DFT results

formula & space group & case & measured & functional & remark & surface energy σ [J/m²] \\
\hline
TaW(100) surface & Cmmm & 4.9 Å film & - & GGA-PBEsol & doubtful: it includes the strain energy of another functional's geometry & 3.89 \\
wurtzite magnesium telluride(11-20) surface & P6_3mc & 6.9 Å film & - & r2SCAN meta-GGA & doubtful: it includes the strain energy of another functional's geometry & 0.38 \\
CoFe(11-20) surface & R-3m & 7.5 Å film & - & EAM (force field) & - & 2.01 \\
CuPt-ordered InGaP2 & R3m & (11-20) surface, 6.1 Å film & - & PBEsol+D3(BJ) & doubtful: it includes the strain energy of another functional's geometry & 1.02 \\
TaNbRu2(110) surface & P4/mmm & 8.6 Å film & - & GGA-PBEsol & - & 2.65 \\
NbWTi2O8 & Immm & (001) surface, 6.8 Å film & - & GGA-PBEsol & - & 0.80 \\
fcc iron(001) surface & Fm-3m & 3.5 Å film & Fe (γ, Fm-3m): mean surface energy 2.15 J/m² (high temperature, near melting point) & GGA-PBE & not the ground state & 2.22 \\
TiW4(001) surface & C2/m & 8.2 Å film & - & PW91 & - & 3.85 \\
SbAs & R3m & (11-20) surface, 8.1 Å film & - & AM05 & - & 0.40 \\
TiGeSi(010) surface & C2/c & 8.4 Å film & - & GGA-PBEsol & - & 1.69 \\
platinum digermanide(010) surface & Pnnm & 6.3 Å film & - & GGA-PBE & - & 0.97 \\
Pb2SnSeTe2(10-10) surface & P-3m1 & 7.8 Å film & - & PET-OMat-S (machine-learned potential) & - & 0.28 \\
VW(010) surface & Cmmm & 4.4 Å film & - & SevenNet-0 (machine-learned potential) & - & 3.42 \\
In5GaAs6(010) surface & Cm & 19.4 Å film & - & GGA-PBE & - & 0.46 \\
α-MoSi2 & I4/mmm & (110) surface, 6.8 Å film & - & DFT-LDA & doubtful: it includes the strain energy of another functional's geometry & 2.48 \\
TaNbAl6 & C2/m & (010) surface, 9.6 Å film & - & DFT-LDA & doubtful: it includes the strain energy of another functional's geometry & 2.33 \\
magnesium metasilicate(100) surface & C2/m & 12.3 Å film & - & vdW-DF & doubtful: it includes the strain energy of another functional's geometry & 0.41 \\
ZrTi2(11-20) surface & P-6m2 & 9.4 Å film & - & r2SCAN meta-GGA & - & 2.01 \\
silica(010) surface & Pna2_1 & 10.7 Å film & SiO2 (amorphous): mean surface energy 0.259 J/m² (296 K, surface enthalpy, dried precipitated silica gel, heat of solution calorimetry) & PET-OMat-S+D3(BJ) (machine-learned potential) & - & 2.07 \\
Li3Mg2 & C2/m & (110) surface, 9.1 Å film & - & r2SCAN meta-GGA & doubtful: it includes the strain energy of another functional's geometry & 0.69 \\
Al2CTe(11-20) surface & R3m & 5.4 Å film & - & r2SCAN+SOC & doubtful: it includes the strain energy of another functional's geometry & 0.74 \\
Sc3Al(0001) surface & P6_3/mmc & 9.9 Å film & - & DFT-LDA & doubtful: it includes the strain energy of another functional's geometry & 1.47 \\
wurtzite InN & P63mc & (11-20) surface, 3.5 Å film & - & SevenNet-0 (machine-learned potential) & - & 1.00 \\
InGaAsSb(11-20) surface & R3m & 4.3 Å film & - & PET-OMat-S (machine-learned potential) & - & 0.27 \\